Calculated properties

monoclinic HfO₂, oxygen divacancy, on the O site with 4 Hf neighbours at a mean 2.20 Å and the O site with 3 Hf neighbours at a mean 2.08 Å, net spin 0 μB at charge +2 and 1 μB at charge +1, in a metastable form at charge +2 by DD-r2SCAN (remark: the pair isn't bound at some charges; such values missed their lab check) → lattice relaxation energy in charge state +2, starting from the relaxed structure of charge state +1 0.85 eV, Huang–Rhys factor in charge state +2, starting from the geometry of charge state +1 28, effective phonon frequency ħΩ for charge state +2 in the +2/+1 configuration coordinate diagram 23 meV, lattice relaxation energy in charge state +1, starting from the relaxed structure of charge state +2 0.84 eV, Huang–Rhys factor in charge state +1, starting from the geometry of charge state +2 28, effective phonon frequency ħΩ for charge state +1 in the +2/+1 configuration coordinate diagram 23 meV
HfO₄Zr [Pc, #7], Hf-site Fe, net spin 4 μB at charge +2 and 5 μB at charge +1, in a metastable form at charge +1 by DD-r2SCAN (remark: the same atoms are lower as another defect; a lower electronic state was found; from an extrapolated curve; such values missed their lab check) → lattice relaxation energy in charge state +2, starting from the relaxed structure of charge state +1 0.96 eV, Huang–Rhys factor in charge state +2, starting from the geometry of charge state +1 22
GaN, complex formed by a N vacancy defect and Ga-site Mn, net spin 4 μB at charge +3 and 3 μB at charge +2 by DD-r2SCAN (remark: a lower electronic state was found; such values missed their lab check) → lattice relaxation energy in charge state +3, starting from the relaxed structure of charge state +2 0.80 eV, Huang–Rhys factor in charge state +3, starting from the geometry of charge state +2 35, effective phonon frequency ħΩ for charge state +3 in the +3/+2 configuration coordinate diagram 20 meV, lattice relaxation energy in charge state +2, starting from the relaxed structure of charge state +3 0.82 eV, Huang–Rhys factor in charge state +2, starting from the geometry of charge state +3 33, effective phonon frequency ħΩ for charge state +2 in the +3/+2 configuration coordinate diagram 21 meV
cubic AsB, B-site Cu, net spin 2 μB at charge 0 and 1 μB at charge -1 by DD-r2SCAN (remark: the spin is unsure; such values missed their lab check) → lattice relaxation energy in charge state 0, starting from the relaxed structure of charge state -1 0.08 eV, Huang–Rhys factor in charge state 0, starting from the geometry of charge state -1 3.7, effective phonon frequency ħΩ for charge state 0 in the 0/-1 configuration coordinate diagram 23 meV, lattice relaxation energy in charge state -1, starting from the relaxed structure of charge state 0 0.09 eV, Huang–Rhys factor in charge state -1, starting from the geometry of charge state 0 4.0, effective phonon frequency ħΩ for charge state -1 in the 0/-1 configuration coordinate diagram 24 meV